DFT results

We ran r2SCAN on Ti<sub>2</sub>OsIr<sub>2</sub>Ge<sub>2</sub>(110) (I-42d) and found that its surface energy is 2.02 J/m².